First-principles data

perovskite SrTiO3 with 5 Hf for Ti in 8 formula units (one quasi-random cell, stress-free) was studied in DFT (LDA) (remark: not checked against measurements), where its total energy minus the combined energy of 0.375 SrTiO3 and 0.625 SrHfO3, each in the perovskite structure equals 69.9 meV per formula unit.